DFT results

| compound | space group | theory | computed band-gap energy [eV] | experimental value |
|---|---|---|---|---|
| Ba3Sr2Ti5O15 | C2/m | BEEF-vdW | 1.8 | Ba0.6Sr0.4TiO3 (alloy, Pm-3m): optical gap = 3.1 eV (ceramic, UV-vis absorption) |
| GdFeO3-type YTiO3 | - | r2SCAN+rVV10 | 0.1 | band gap = 1.0 eV (orthorhombic perovskite, Mott gap) |